compound  system  theory  remark  result
α-cristobalite SiO2(101) with 4.9 single silanols per nm²  band of the wag of CH2 bonded to two C (mixed with the bend of CH bonded to two C and Ru; the higher in wavenumber of 2 such; one mode per cell) at the reacting site after the step Ru(chd)(CO)3 → Ru(chd)(CO)2* + CO (chd = 1,3-cyclohexadiene), 1.6 nm² cell  r2SCAN+rVV10  not checked against measurements; the product may have lower forms  infrared intensity (per cell, field normal to the surface) 0.1 km/mol
amorphous oxide of In and Ga in the atomic ratio 1:1  In atom (neighbours O at 2.05, 2.15 and 2.30 Å; nearest metal Ga at 3.18 Å; 3.12 Å from the defect) with the most spin in its sphere at an O vacancy holding one H (charge 0; as H on metal; the missing O was bonded to 3 In and 1 Ga; nearest metals Ga at 2.1 Å, In at 2.5 Å, In at 2.7 Å, In at 3.2 Å and In at 3.2 Å)  HSE06 on r2SCAN geometries  not checked against measurements; a learned potential made the glass; this method's Ga and In couplings were 30 to 70% too small in two measured radicals; the isotropic part lacks core polarization; this form is never the stable one in HSE06  isotropic ¹¹⁵In hyperfine coupling 7150 MHz; principal ¹¹⁵In hyperfine value (smallest in size) 7045 MHz; principal ¹¹⁵In hyperfine value (middle in size) 7046 MHz; principal ¹¹⁵In hyperfine value (largest in size) 7358 MHz
a-InGaZnO (In:Ga:Zn = 2:3:1)  O atom (of a hydroxyl; neighbours Ga at 1.91 Å (which has 5 O), In at 2.37 Å (6 O); H at 0.974 Å; 0.97 Å from the defect) at interstitial H (charge +1; as a hydroxyl; nearest metals Ga at 2.3 Å, Ga at 2.6 Å, In at 2.6 Å, In at 3.0 Å and Ga at 3.0 Å), 1 eV broadening, energy scale calibrated to ZnO's measured peak  r2SCAN with a full core hole  such values missed their lab check; a learned potential made the glass  onset of the O K-edge absorption (where the cross-section reaches 0.25 Mb) 533.22 eV; centroid of the O K-edge absorption (over 528 to 548 eV) 539.17 eV; peak energy of the O K-edge absorption (1st of 3 peaks) 536.2 eV; peak energy of the O K-edge absorption (2nd of 3 peaks) 537.8 eV; peak energy of the O K-edge absorption (3rd of 3 peaks) 540.9 eV
bilayer of α-In2Se3-type Al2Se3 (fourfold side down) on α-In2Se3-type Al2Se3 (fourfold side up) sliding from AcBbA BcCaB to AcBbA CaAbC stacking  sites lettered from the bottom, anions in capitals  rev-vdW-DF2  not checked against measurements; sensitive to the choice of valence shells  energy of a shear domain wall (Frenkel-Kontorova model) 0.706 eV/nm; energy of a tensile domain wall (Frenkel-Kontorova model) 1.199 eV/nm; width of a tensile domain wall (Frenkel-Kontorova model) 7.95 nm